First-principles data

HSE06 + SOC predicts that electrons in BaVO2(AsO4) (P21/c) (remark: The electrons are so heavy that they may hop rather than move in bands, which the calculation assumes) has a Seebeck coefficient at 300 K and a carrier concentration of 1e+18 cm⁻³ of -745 μV K⁻¹, a Seebeck coefficient at 300 K and a carrier concentration of 1e+19 cm⁻³ of -546 μV K⁻¹, a Seebeck coefficient at 300 K and a carrier concentration of 1e+20 cm⁻³ of -348 μV K⁻¹ and a Seebeck coefficient at 300 K and a carrier concentration of 1e+21 cm⁻³ of -145 μV K⁻¹.
r2SCAN+rVV10 and r2SCAN gives ordered Mg0.5Cd0.5Se0.5S0.5 (R3m, No. 160) (remark: signs depend on the cell's orientation) a piezoelectric modulus d15 of 2.9 pC/N, a piezoelectric modulus d22 of 5.0 pC/N, a piezoelectric modulus d31 of 3.2 pC/N and a piezoelectric modulus d33 of -6.4 pC/N.
DFT-r2SCAN gives tetragonal lithium ytterbium tetrafluoride a minimum lithium–fluorine bond distance d_min of 1.89 Å and a minimum ytterbium–fluorine bond distance d_min of 2.21 Å.
DFT-r2SCAN predicts that B3H4Na3O8 (Cc, No. 9) has an ε_inf of 2.30, an ionic dielectric constant ε_ion of 4.35, a RI of 1.52, a linear birefringence of 0.037, a sub-gap reflectivity R of 0.042 and an electronic polarizability volume of 12.2 Å³ per formula unit.
HSE06 + SOC gives hole transport in SnC2O4 (tin oxalate) (C2/c, No. 15) a Seebeck coefficient at 600 K and a carrier concentration of 1e+18 cm⁻³ of 800 μV K⁻¹, a Seebeck coefficient at 600 K and a carrier concentration of 1e+19 cm⁻³ of 601 μV K⁻¹, a Seebeck coefficient at 600 K and a carrier concentration of 1e+20 cm⁻³ of 402 μV K⁻¹ and a Seebeck coefficient at 600 K and a carrier concentration of 1e+21 cm⁻³ of 201 μV K⁻¹.
r2SCAN + SOC gives hole transport in SiTe2 (silicon ditelluride) (I-42d, No. 122) (remark: The undoped crystal's own electrons and holes change the coefficient by 10 μV/K or more up to 10¹⁸ per cm³ at 900 K, and the second set's often at heavier doping and lower temperature too. Those values hang on the gap, and on giving electrons and holes the same relaxation time. r2SCAN usually makes a gap too narrow. HSE06 gives these bands a gap of 1.35 eV) a Seebeck coefficient at 900 K and a carrier concentration of 1e+18 cm⁻³ of 596 μV K⁻¹, a Seebeck coefficient at 900 K and a carrier concentration of 1e+19 cm⁻³ of 436 μV K⁻¹, a Seebeck coefficient at 900 K and a carrier concentration of 1e+20 cm⁻³ of 258 μV K⁻¹ and a Seebeck coefficient at 900 K and a carrier concentration of 1e+21 cm⁻³ of 133 μV K⁻¹.
DFT-HSE06 gives KOH·H2O (P21/c, No. 14) an ε_inf of 2.21, a RI of 1.49, a linear birefringence of 0.041, a sub-gap reflectivity R of 0.038 and an electronic polarizability volume of 4.21 Å³ per formula unit.
DFT-r2SCAN predicts that CaMgAu5 (I-4m2) has a square root of the mean-square Fermi velocity of 0.79 ×10⁶ m/s, an ω_log of 7.9 meV, a coupling-weighted RMS phonon energy of 11 meV, an Eliashberg function moment 2∫ω α²F(ω) dω of 49 meV², a phonon energy at which the cumulative electron-phonon coupling λ(ω) reaches half its total of 7.4 meV and a maximum phonon energy of 37 meV.